{"compound": "amorphous indium gallium oxide with an atomic In:Ga ratio of 2:1", "system": "In atom (bonded to 4 O; 3.40 Å from the defect) at an O vacancy holding two H (charge 0; as two H on metals; the missing O was bonded to 3 In and 1 Ga; nearest metals Ga at 1.9 Å, In at 2.2 Å, In at 2.3 Å, In at 2.5 Å and In at 3.4 Å)", "method": "LAK on r2SCAN geometries", "remark": "such values missed their lab check, which had only other elements; a learned potential made the glass", "C_Q (e²qQ/h) of ¹¹⁵In [MHz]": 113}
{"compound": "amorphous In-Ga-Zn oxide (In:Ga:Zn = 2:1:2)", "system": "In atom (bonded to 5 O at 2.03 to 2.25 Å), defect-free, quenched sample 1", "method": "LAK on r2SCAN geometries", "remark": "such values missed their lab check, which had only other elements; a learned potential made the glass", "C_Q (e²qQ/h) of ¹¹⁵In [MHz]": -239}
{"compound": "amorphous InGaZnO4 (cooled at 270 K/ps)", "system": "In atom (bonded to 6 O; 3.42 Å from the defect) at interstitial H (charge -1; as H on metal; nearest metals Zn at 1.7 Å, In at 1.8 Å, Zn at 2.9 Å, Ga at 3.2 Å and In at 3.4 Å)", "method": "LAK on r2SCAN geometries", "remark": "such values missed their lab check, which had only other elements; a learned potential made the glass; usually not the lowest form at this charge; includes a lasting rearrangement of the glass", "C_Q (e²qQ/h) of ¹¹⁵In [MHz]": -181}
{"compound": "amorphous In-Ga-Zn-O (In:Ga:Zn = 3:1:1)", "system": "In atom (bonded to 5 O and 1 H; to 6 O without the defect; 1.94 Å from the defect) at interstitial H (charge -1; as H on metal; nearest metals Zn at 1.7 Å, In at 1.9 Å, In at 3.0 Å, In at 3.3 Å and Ga at 3.4 Å)", "method": "r2SCAN meta-GGA", "remark": "such values missed their lab check, which had only other elements; a learned potential made the glass; usually not the lowest form at this charge; the sign means little, as η is near 1", "C_Q (e²qQ/h) of ¹¹⁵In [MHz]": 191, "EFG tensor asymmetry": 0.99}
{"compound": "amorphous In-Ga-Zn-O (In:Ga:Zn = 2:3:1)", "system": "In atom (bonded to 5 O; 3.52 Å from the defect) at an O vacancy holding one H (charge +1; as H on metal; the missing O was bonded to 2 In and 1 Ga; nearest metals Ga at 1.7 Å, In at 2.1 Å, In at 3.3 Å, In at 3.5 Å and Ga at 3.6 Å)", "method": "r2SCAN meta-GGA", "remark": "such values missed their lab check, which had only other elements; a learned potential made the glass", "C_Q (e²qQ/h) of ¹¹⁵In [MHz]": -238, "EFG tensor asymmetry": 0.42}
{"compound": "amorphous In-Ga-Zn-O (In:Ga:Zn = 1:3:2)", "system": "In atom (with a share of the trapped electrons; neighbours O at 2.06, 2.17, 2.24 and 2.43 Å; nearest metal Ga at 2.57 Å; 4.96 Å from the defect) at an O vacancy holding one H (charge -1; as H on metal; the missing O was bonded to 2 Ga and 1 Zn; nearest metals Zn at 1.9 Å, Ga at 2.0 Å, Ga at 2.7 Å, Ga at 3.2 Å and In at 3.4 Å)", "method": "LAK on r2SCAN geometries", "remark": "such values missed their lab check, which had only other elements; a learned potential made the glass; metals trap two of the electrons, and in HSE06 such forms are almost never as stable as charge +1", "C_Q (e²qQ/h) of ¹¹⁵In [MHz]": 520, "EFG tensor asymmetry": 0.78}
{"compound": "amorphous form of In2O3", "system": "In atom (bonded to 6 O; 3.35 Å from the defect) at an O vacancy holding one H (charge +1; as H on metal; the missing O was bonded to 3 In; nearest metals In at 1.6 Å, In at 2.2 Å, In at 2.4 Å, In at 3.1 Å and In at 3.8 Å)", "method": "LAK on r2SCAN geometries", "remark": "such values missed their lab check, which had only other elements; a learned potential made the glass; includes a lasting rearrangement of the glass", "C_Q (e²qQ/h) of ¹¹⁵In [MHz]": 230}
{"compound": "amorphous In-Ga-Zn oxide (In:Ga:Zn = 3:1:2)", "system": "In atom (bonded to 5 O at 2.04 to 2.35 Å), defect-free, quenched sample 4", "method": "LAK on r2SCAN geometries", "remark": "such values missed their lab check, which had only other elements; a learned potential made the glass", "C_Q (e²qQ/h) of ¹¹⁵In [MHz]": 400}